Simulation summary

With r²SCAN+rVV10, we obtain for a substrate-free HfO<sub>2</sub> film 5 cation layers thick, cut parallel to the (111) plane of the non-polar Pbcn crystal (Miller indices referred to a 4.9 × 5.7 × 5.2 Å cell, under +3% biaxial strain, clean surfaces) (remark: not checked against measurements) a CN_eff (cation layer 1 from the surface, two-face average) of 4.7, a CN_eff (cation layer 2 from the surface, two-face average) of 5.8 and a CN_eff (cation layer 3 from the surface, two-face average) of 5.8.
With r²SCAN+rVV10, we obtain for a free-standing (111) film of 5 cation layers cut from polar orthorhombic (Pca21) ZrO2 (polar axis c, with 3 H2O taken up on each face per 46 Å² cell) (remark: not checked against measurements) an ECN of cation layer 1 from the P+ surface of 6.2, an ECN of cation layer 2 from the P+ surface of 6.4, an ECN of cation layer 3 from the P+ surface of 6.5, an ECN of cation layer 4 from the P+ surface of 6.5 and an ECN of cation layer 5 from the P+ surface of 6.5.
Calculations on a free-standing (-101) slab of monoclinic (P21/c) Hf<sub>0.5</sub>Zr<sub>0.5</sub>O<sub>2</sub> with 8 cation layers (interleaved Hf and Zr planes, top and bottom surfaces each with 3 HCl adsorbed per 35 Å² cell) with r²SCAN+rVV10 (remark: not checked against measurements) yield a CN_eff (cation layer 1 from the surface, two-face average) of 6.5, a CN_eff (cation layer 2 from the surface, two-face average) of 6.5, a CN_eff (cation layer 3 from the surface, two-face average) of 6.6 and a CN_eff (cation layer 4 from the surface, two-face average) of 6.7.